Computed values

Crystal & System & Theory & Remark & Nuclear quadrupole coupling constant C$_Q$ of ⁴⁷Ti [MHz] & net unpaired spin inside the atomic Voronoi polyhedron [electrons] \\
\hline
rutile (titanium dioxide) & Mg atom occupying a Ti lattice site (Mg$_\text{Ti}$), charge -1, spin 1/2, about Cs symmetry, nucleus: Ti with 6 O at 1.91 to 2.02 Å, 4.54 Å from the atom with the most spin, mean of 2 alike & r2SCAN on HSE06 geometries & this charge is never the stable one & -18.3 & 0.000 \\